## cobalt monoboride (No. 63)
r2SCAN+rVV10 results
average DOS within approximately ±0.2 eV of the Fermi level: 0.320 states/eV per atom
mean magnitude of the group velocity on the Fermi surface: 3.339 10⁵ m/s

## intermetallic TiRhCo2 (No. 139), at 4.5 GPa
r2SCAN-L results
average DOS within approximately ±0.2 eV of the Fermi level: 1.173 states/eV per atom
mean magnitude of the group velocity on the Fermi surface: 2.249 10⁵ m/s

## intermetallic PdCu2Al3 (No. 123)
DFT-HSE06 results
average DOS within approximately ±0.2 eV of the Fermi level: 0.179 states/eV per atom

## intermetallic Au4Cu (No. 139)
DFT-r2SCAN results
average DOS within approximately ±0.2 eV of the Fermi level: 0.261 states/eV per atom

## intermetallic SrAg4In (No. 216), keeping the SrPt4In lattice
rev-vdW-DF2 results
average DOS within approximately ±0.2 eV of the Fermi level: 0.442 states/eV per atom

## Al (P-62m)
mBEEF results
remark: doubtful: the k-mesh, or the interpolation on it, may be too coarse
average DOS within approximately ±0.2 eV of the Fermi level: 0.397 states/eV per atom

## intermetallic Ca2Pt2Ga (No. 71), keeping the Ca2Pt2Sn lattice
BEEF-vdW results
average DOS within approximately ±0.2 eV of the Fermi level: 0.468 states/eV per atom

## intermetallic ScIrAg6 (No. 225)
v2-sregTM results
remark: doubtful
average DOS within approximately ±0.2 eV of the Fermi level: 0.526 states/eV per atom

## intermetallic W2IrNi (No. 47), keeping the W2IrPt lattice
DFT-r2SCAN results
average DOS within approximately ±0.2 eV of the Fermi level: 0.736 states/eV per atom
mean magnitude of the group velocity on the Fermi surface: 3.621 10⁵ m/s
ħω_p (directional average): 5.320 eV
orientationally averaged ρλ figure of merit: 9.638 10⁻¹⁶ Ω m²

## Zr2ReRh (P4/mmm), on the lattice of Zr2FeRh
LAK results
average DOS within approximately ±0.2 eV of the Fermi level: 0.265 states/eV per atom

## intermetallic Nb2Pd3 (No. 71), uniaxial ε_[010] = +3%, ε⊥ = 0
DFT-HSE06 results
average DOS within approximately ±0.2 eV of the Fermi level: 0.591 states/eV per atom
ΔE vs. the undeformed cell: 12.58 meV atom⁻¹
σ (uniaxial, tension positive): 8.309 GPa

## intermetallic InZn (No. 141), keeping the InSn lattice
SOGGA results
average DOS within approximately ±0.2 eV of the Fermi level: 0.454 states/eV per atom
mean magnitude of the group velocity on the Fermi surface: 13.00 10⁵ m/s

## intermetallic LiCaRuGa3 (No. 160), +0.75% equibiaxial strain in (0001)
HISS+SOC results
average DOS within approximately ±0.2 eV of the Fermi level: 0.393 states/eV per atom
ΔE vs. the undeformed cell: 0.937 meV atom⁻¹
average in-plane stress (σxx + σyy)/2 (tensile > 0): 1.089 GPa

## MoTaSe4 (P-6m2)
HSE06+D3(BJ) results
average DOS within approximately ±0.2 eV of the Fermi level: 0.349 states/eV per atom
polycrystalline shear modulus in the Voigt-Reuss-Hill approximation: 43.04 GPa
Young's modulus (Voigt–Reuss–Hill average): 105.6 GPa
elastic stiffness coefficient c11: 195.8 GPa
elastic stiffness coefficient c12: 55.95 GPa
elastic stiffness coefficient c13: 12.69 GPa

## nickel gallium antimonide Ni2GaSb (No. 187)
DFT-HSE06 results
average DOS within approximately ±0.2 eV of the Fermi level: 0.376 states/eV per atom
mean magnitude of the group velocity on the Fermi surface: 8.902 10⁵ m/s

## TaNbW3 (I4mm)
rMS-RPBEl results
average DOS within approximately ±0.2 eV of the Fermi level: 0.495 states/eV per atom

## TiNbCAs (No. 187)
DFT (LDA) results
average DOS within approximately ±0.2 eV of the Fermi level: 0.299 states/eV per atom

## WTaAl2 (Cmmm), on the lattice of TiTaAl2
DFT (LDA) results
average DOS within approximately ±0.2 eV of the Fermi level: 0.594 states/eV per atom
mean magnitude of the group velocity on the Fermi surface: 5.473 10⁵ m/s

## hafnium oxide Hf4O (No. 221)
DFT-r2SCAN results
average DOS within approximately ±0.2 eV of the Fermi level: 0.639 states/eV per atom

## intermetallic ScPt6Cu (No. 123)
WC results
average DOS within approximately ±0.2 eV of the Fermi level: 0.937 states/eV per atom

## FePdRhGe (F-43m)
DFT-PBEsol results
average DOS within approximately ±0.2 eV of the Fermi level: 1.011 states/eV per atom
mean magnitude of the group velocity on the Fermi surface: 2.536 10⁵ m/s
spin polarization near the Fermi level: -44.06 %
maximum spin magnetic moment on a single atom: 2.972 Bohr magnetons

## copper indium antimonide CuInSb (No. 129)
AM05 results
average DOS within approximately ±0.2 eV of the Fermi level: 0.406 states/eV per atom

## intermetallic RhPt2Zn (No. 65), -4.5% equibiaxial strain in (001)
DFT (LDA) results
remark: doubtful
average DOS within approximately ±0.2 eV of the Fermi level: 0.745 states/eV per atom

## Zr2AgAl (Pmm2)
DFT-r2SCAN results
average DOS within approximately ±0.2 eV of the Fermi level: 0.669 states/eV per atom
mean magnitude of the group velocity on the Fermi surface: 3.308 10⁵ m/s
ħω_p (directional average): 3.640 eV
orientationally averaged ρλ figure of merit: 15.30 10⁻¹⁶ Ω m²